* Sr2IrCoSi2 in P-4m2: DFT-LDA D(E) averaged from about 0.2 eV below to about 0.2 eV above EF 0.525 states/eV per atom
* zinc-blende SiSn: PET-OMat-S (machine-learned potential) heat of formation 0.15 eV per atom
* LiSb3O4Br2 in Amm2: DFT (r2SCAN) volume 17.6 Å^3/atom
* EuMg2La in Fm-3m: DFT-LDA D(E) averaged from about 0.2 eV below to about 0.2 eV above EF 1.313 states/eV per atom, mean Fermi speed 2.481 10⁵ m/s, DOS spin polarization near EF 19.15 %, maximum local spin moment 6.732 μ_B
* HfZrCo4 in P-3m1: HISS (remark: doubtful: the cell isn't fully relaxed) D(E) averaged from about 0.4 eV below to about 0.4 eV above EF 0.360 states/eV per atom, DOS spin polarization near EF 11.73 %, maximum local spin moment 1.806 μ_B
* Hg2Zn2S3Se in R3m: PET-MAD-S 1.6+D3(BJ) (machine-learned potential) volume 23.1 Å^3/atom
* TaPd4 in I4/m: SOGGA11 D(E) averaged from about 0.2 eV below to about 0.2 eV above EF 0.834 states/eV per atom
* GaVO4 in Pnc2: DFT (r2SCAN) heat of formation -2.32 eV per atom
* Pb4H8N2S2 in C2/c: rev-vdW-DF2 volume 17.2 Å^3/atom
* C26H10F4S4 in P21/c, pressurized to 0.5 GPa: GAM (remark: doubtful) hole effective mass mh* harmonically averaged over directions 4.924 m₀
* RuAu5 in C2/m: DFT (r2SCAN) (remark: doubtful: the k-mesh, or the interpolation on it, may be too coarse) mean NN distance 2.790 Å, lattice constant a 12.51 Å, unit cell dimension b 2.790 Å, c 5.975 Å
* WOCl2 in C2/m, pressurized to 1.5 GPa: r²SCAN+rVV10 volume 18.2 Å^3/atom
* C5H5Br2N in Pca21, pressurized to 1.5 GPa: HSE06+D3(BJ) calculated electronic band gap 3.54 eV
* Rb2SiSb2 in Ibam: r²SCAN+D3(BJ)-ATM volume 38.5 Å^3/atom
* C5H5N3O in P-1, pressurized to 8 GPa: r²SCAN+D3(BJ) longest N bond length in the first coordination shell 1.331 Å, ΔV/V0 -21.19 %
* Nb3GaC2 in P63/mmc: DFT (r2SCAN) D(E) averaged from about 0.4 eV below to about 0.4 eV above EF 0.303 states/eV per atom